Simulation summary

When a surface C atom (bonded to 5 Ta; level with the surface's top heavy atom; one of 13 alike) of clean (100) surface of TaC is calculated with r2SCAN ΔSCF on r2SCAN+rVV10 geometries (remark: its lab check passed, but had no case like this), the binding energy of the C 1s photoemission line (zero at the Fermi level, calibrated using one measured line) is 282.80 eV, the C 1s binding energy shift relative to the substrate peak is -0.29 eV, the initial-state term of ΔE_B(C 1s) relative to the substrate line is -0.13 eV and the final-state relaxation term in BE(C 1s) − BE(substrate C 1s) is -0.16 eV.